Computed values

MgLaFe2Sb2 (space group P-3m1) by PET-OMat-S (machine-learned potential) → bulk modulus 78 GPa
cubic CdNbF6 (space group Fm-3m, no. 225) by PET-MAD-S 1.6 (machine-learned potential) → bulk modulus 67 GPa
SrFeSb2O6 (space group R3) by GGA-PBEsol → bulk modulus 61 GPa
tetragonal PtCo2PdNi4 (space group P-4m2, no. 115) by SevenNet-l3i5 (machine-learned potential) → bulk modulus 205 GPa
orthorhombic ordered SrTe0.25Se0.75 (space group Imma, no. 74) by PET-MAD-S 1.6+D3(BJ) (machine-learned potential) → bulk modulus 43 GPa
orthorhombic RuFeCu4 (space group Pmmm, no. 47) by SevenNet-0 (machine-learned potential) → bulk modulus 143 GPa
MgLi2SiS4 (space group I-42m) by GGA-PBEsol → bulk modulus 46 GPa
monoclinic Ir2In5 (space group C2/c, no. 15) by GGA-PBEsol → bulk modulus 107 GPa
trigonal RbCdBiBr6 (space group P312, no. 149), fixed CsCdBiBr6 cell by GGA-PBEsol → bulk modulus 9 GPa
trigonal ordered Cd0.75Mg0.25S0.25Se0.75 (space group P3m1, no. 156) by PET-MAD-S 1.6 (machine-learned potential) → bulk modulus 51 GPa
monoclinic RhPbS (space group P21/c, no. 14) by PET-MAD-S 1.6 (machine-learned potential) → bulk modulus 100 GPa
SnTe2 (space group Fd-3m) by GGA-PBEsol → bulk modulus 26 GPa
cubic Sr3MgO (space group Pm-3m, no. 221) by GGA-PBEsol → bulk modulus 34 GPa
orthorhombic WPd2Cu (space group Fmmm, no. 69) by MACE-MPA-0 (machine-learned potential) → bulk modulus 210 GPa
tetragonal Ba2FeZnN (space group P4/mmm, no. 123) by HSE (remark: not the ground state; doubtful) → bulk modulus 57 GPa
Zr6SnBi2 (space group P-62m) by PET-OMat-S (machine-learned potential) → bulk modulus 99 GPa
trigonal ordered MnSe0.5Te0.5 (space group P3m1, no. 156), fixed Cd2SeTe cell by MACE-MPA-0 (machine-learned potential) → bulk modulus 32 GPa
ZnHgSeTe (space group P3m1) by Stillinger-Weber (force field) → bulk modulus 52 GPa
Co8TiMn3Ga4 (space group Pm-3m) by SevenNet-0 (machine-learned potential) → bulk modulus 163 GPa
rhombohedral LaCdPTe (space group R-3m, no. 166) by r²SCAN → bulk modulus 22 GPa
tetragonal Ir8Si (space group I4/mmm, no. 139) by MACE-MPA-0 (machine-learned potential) → bulk modulus 384 GPa
orthorhombic Ta2AgCo3Ni2 (space group Cmmm, no. 65) by GGA-PBEsol → bulk modulus 233 GPa
AgCdPS4 (space group I-4) by DFT-LDA → bulk modulus 42 GPa
trigonal ordered CdSe0.5Te0.5 (space group P3m1, no. 156) by DFT-LDA → bulk modulus 49 GPa